First-principles data

At the r²SCAN+rVV10 level, intermetallic TiPdNiAu (space group I$\bar{4}$m2, no. 119) shows a DOS near E$_F$ (about ±0.2 eV) of 0.372 states/eV per atom and a Fermi velocity averaged over the Fermi surface of 4.732 10⁵ m/s.
At the HSE06@PBE level, HfZrO2Se2 (space group Pmm2) shows a computed largest eigenvalue gap in the neighborhood of the Fermi level of 1.806 eV and a computed occupied-unoccupied gap of 1.806 eV.
According to EV93, the (1 1 0) facet of ordered Mg$_{0.5}$Zn$_{0.5}$Hf$_{0.5}$Zr$_{0.5}$ (space group P4mm, no. 99) (slab thickness = 8.7 Å) has a DOS near E$_F$ (about ±0.2 eV) of 0.886 states/eV per atom.
According to r²SCAN, the (100) surface of LiBaGaP2 (space group C2/m) (21.6 Å film) has an E$_{vac}$ − E$_{VBM}$ of 3.30 eV.
According to SevenNet-l3i5 (machine-learned potential), La3Co3Bi (space group P63/m) has a V/N of 25.5 A^3/atom.
According to r²SCAN, the (10$\bar{1}$1) facet of mu-Ni$_7$Ta$_6$ (slab thickness = 4.1 Å) has a surface energy σ of 2.95 J/m².
At the rev-vdW-DF2 level, the Se$_{Sb}$ defect (site 2 of 8) in ordered In$_{0.125}$Ga$_{0.5}$Al$_{0.375}$Sb (space group Cm, no. 8) (sublattice concentration 1/24) (remark: doubtful: it includes the strain energy of another functional's geometry) shows a substitution energy of -0.72 eV.
At the r²SCAN level, CdZn$_{11}$S$_2$Se$_{10}$ (space group P1, no. 1) (two dopants in close proximity) (remark: doubtful: the reference from which the result counts may be unsound) shows a pair interaction energy (negative = attractive) of -0.043 eV.
At the HSE06 level, the (1 0 0) facet of Sc$_2$V$_3$O$_8$ (scandium vanadium oxide) (space group C2/m, no. 12) (slab thickness = 14.9 Å) shows an E$_{vac}$ − E$_{VBM}$ of 2.44 eV.
At the HSE06+D3 level, a nanosheet of ZrSe$_2$I$_2$ (space group C2/m, no. 12) (1L) shows an E$_{vac}$ − E$_{VBM}$ of 6.39 eV.
According to r²SCAN, Au substituting for Cu in Zr2CuS4 (space group I41/amd) (1 in 4) has a unit-cell parameter a of 7.397 angstrom, a c-axis lattice parameter of 10.49 angstrom, an average distance from the impurity site to the 4 nearest atoms of 2.414 angstrom and an atomic volume change ΔΩ/Ω$_0$ of 2.000 %.
At the WC level, the (0 0 1) facet of ordered InP$_{0.5}$Sb$_{0.5}$ (space group P2$_1$/m, no. 11) (slab thickness = 10.8 Å) shows a WF of 4.02 eV.
At the r²SCAN level, the Al$_{Ge}$ defect (next to 1 Ga and 2 Ge) in Ca$_3$Ga$_2$Ge$_4$ (calcium gallium germanide) (space group C2/m, no. 12) (sublattice concentration 1/12) shows a substitution energy of 0.40 eV.
At the PET-OMat-S (machine-learned potential) level, the Ag$_{Mg}$ defect (next to 8 Mg and 6 Zn) in intermetallic Mg$_4$Zn$_3$ (space group R$\bar{3}$, no. 148) (sublattice concentration 1/16) shows a substitution energy of -0.59 eV.
At the LDA level, the S$_{O}$ defect (next to 1 Te) in Bi$_6$TeO$_{12}$ (space group R$\bar{3}$, no. 148) (sublattice concentration 1/24) (remark: doubtful: it includes the strain energy of another functional's geometry) shows a substitution energy of 3.09 eV.
According to HSE06, the neutral V$_{Ga}$ defect (next to 4 Sb) in Al$_4$Ga$_3$P$_3$Sb$_4$ (space group Cm, no. 8) (periodic cell with 42 atoms) has a computed largest eigenvalue gap in the neighborhood of the Fermi level of 0.632 eV and a computed occupied-unoccupied gap of 0.000 eV.